Calculated properties

We ran r²SCAN on an In atom (bonded to 4 O; to 5 O without the defect; 3.48 Å from the defect) at interstitial H (charge +1; as a hydroxyl; nearest metals Zn at 2.6 Å, In at 2.7 Å, In at 2.8 Å, Ga at 3.2 Å and Ga at 3.2 Å) in a-InGaZnO$_4$ (low density, 5.53 g/cc) (remark: such values missed their lab check, which had only other elements; a learned potential made the glass; includes a lasting rearrangement of the glass) and found that its ¹¹⁵In NQCC (C_Q) is -279 MHz and its EFG asymmetry parameter η is 0.66.